First-principles data

We ran PET-OMat-S (machine-learned potential) on CN2Zr3 (space group No. 71) and found that its lowest zone-center optical phonon frequency (negative if imaginary) is 174.5 cm-1.

When AuHfPt2 (space group No. 139) (biaxially strained by -0.5% in the (001) plane) is calculated with r2SCAN, the lowest zone-center optical phonon frequency (negative if imaginary) is 108.2 cm-1.

When Ga2In2STe3 (space group No. 156) (biaxially strained by +3% in the (0001) plane) is calculated with rVV10, the lowest zone-center optical phonon frequency (negative if imaginary) is 17.43 cm-1.

When TiMoCN (space group P31m) is calculated with PBEsol, the lowest zone-center optical phonon frequency (negative if imaginary) is 174.1 cm-1, the ρab (phonon-limited, 300 K) is 121.6 μΩ cm, the c-axis resistivity due to electron-phonon scattering at 300 K is 64.30 μΩ cm, the λep is 0.858 and the mean free path of electrons at 300 K is 2.085 nm.

We ran HSE06 on Ir5Ta3 (space group No. 38) (at a pressure of 12 GPa) and found that its lowest zone-center optical phonon frequency (negative if imaginary) is 90.78 cm-1.

We ran PET-OMAD-S+D3(BJ) (machine-learned potential) on Cu2S3SeSnZn (space group No. 1) (uniaxial [010] strain of +1%) and found that its lowest zone-center optical phonon frequency (negative if imaginary) is 62.29 cm-1.

When In5P4Sb (space group No. 119) (biaxially strained by -2% in the (001) plane) is calculated with r2SCAN, the lowest zone-center optical phonon frequency (negative if imaginary) is 36.97 cm-1.

We ran PBEsol on KVBr6 (space group C2/m) and found that its lowest zone-center optical phonon frequency (negative if imaginary) is 19.74 cm-1.

When Zn2BiSbO6 (space group R-3) is calculated with SevenNet-0 (machine-learned potential), the lowest zone-center optical phonon frequency (negative if imaginary) is 21.89 cm-1.

When K2O6SnTe (space group No. 146) is calculated with PBEsol, the lowest zone-center optical phonon frequency (negative if imaginary) is 129.2 cm-1, the average high-frequency dielectric constant is 3.259, the static refractive index n(0) averaged over directions is 1.805 and the linear birefringence (e-ray index minus o-ray index) is -0.194.

When Cd2PbSe4Zn (space group No. 6) (under biaxial strain of +2.4% in the (001) plane, other dimensions fixed) is calculated with PBEsol, the lowest zone-center optical phonon frequency (negative if imaginary) is 22.09 cm-1.

We ran optB88-vdW on 1T-SnSe2 (space group P-3m1) (+4.5% shear strain between [11-20] and [1-100]) and found that its lowest zone-center optical phonon frequency (negative if imaginary) is 115.4 cm-1.

When yttrium sesquiselenide (space group No. 70) (using the Y2S3 cell parameters) is calculated with r2SCAN, the lowest zone-center optical phonon frequency (negative if imaginary) is 45.35 cm-1.

When ScIn2AlN4 (space group Amm2) (at 4 GPa) is calculated with PBEsol, the lowest zone-center optical phonon frequency (negative if imaginary) is 82.32 cm-1, the direction-averaged lattice contribution to the thermal conductivity at 300 K is 52.41 W/(m·K) and the isotopically pure lattice thermal conductivity κ_pure at 300 K, averaged over x, y and z is 52.74 W/(m·K).

When Al2Cl4HgPb (space group No. 12) is calculated with PBEsol, the lowest zone-center optical phonon frequency (negative if imaginary) is -25.92 cm-1.

When Fe4Re (space group No. 139) is calculated with PBEsol, the lowest zone-center optical phonon frequency (negative if imaginary) is 143.0 cm-1.

When rock-salt lead(II) telluride (uniaxial [111] strain of +3.6%) is calculated with LDA, the lowest zone-center optical phonon frequency (negative if imaginary) is 35.91 cm-1.

When Sc3SbTe2 (space group Immm) is calculated with PET-OMAD-S (machine-learned potential), the lowest zone-center optical phonon frequency (negative if imaginary) is 52.62 cm-1.

When Bi2O7Te2 (space group No. 12) is calculated with PBEsol, the lowest zone-center optical phonon frequency (negative if imaginary) is -72.69 cm-1, the average high-frequency dielectric constant is 5.467 and the static refractive index n(0) averaged over directions is 2.338.

We ran PBEsol on NbS4Y (space group No. 88) and found that its lowest zone-center optical phonon frequency (negative if imaginary) is 36.62 cm-1.

When Ca2Sb2Sr (space group No. 164) is calculated with SevenNet-l3i5 (machine-learned potential), the lowest zone-center optical phonon frequency (negative if imaginary) is 62.88 cm-1.

When Mg3HgSe2Te2 (space group P3m1) (on the lattice of Cd3HgSe2Te2) is calculated with PBEsol, the lowest zone-center optical phonon frequency (negative if imaginary) is 23.95 cm-1.

When AlCuPt2 (space group No. 123) is calculated with optB88-vdW, the lowest zone-center optical phonon frequency (negative if imaginary) is 95.34 cm-1.

We ran LDA on Fe2InSc (space group No. 225) (remark: doubtful) and found that its lowest zone-center optical phonon frequency (negative if imaginary) is 159.5 cm-1.